DFT results

compound; space group; method; result
AuCr2Te4; Fd-3m; r2SCAN+rVV10; "states at the Fermi level per eV per atom of its element (Au 5d) 0.18; states at the Fermi level per eV per atom of its element (Cr 3d) 0.18; states at the Fermi level per eV per atom of its element (Te 5s) 0.005; states at the Fermi level per eV per atom of its element (Te 5p) 0.42"
Cs3Sb2; C2/c; r2SCAN+rVV10; "states at the Fermi level per eV per atom of its element (Sb 5s) 0.002; states at the Fermi level per eV per atom of its element (Sb 5p) 1.32"
TaCo2B2; P21/m; r²SCAN; "states at the Fermi level per eV per atom of its element (Ta 5d) 0.54; states at the Fermi level per eV per atom of its element (Co 3d) 0.61; states at the Fermi level per eV per atom of its element (B 2p) 0.18"
Au6GaBi; P4/mmm; r²SCAN; "states at the Fermi level per eV per atom of its element (Au 5d) 0.10; states at the Fermi level per eV per atom of its element (Ga 4s) 0.071; states at the Fermi level per eV per atom of its element (Ga 4p) 0.46; states at the Fermi level per eV per atom of its element (Bi 6s) 0.010; states at the Fermi level per eV per atom of its element (Bi 6p) 0.75"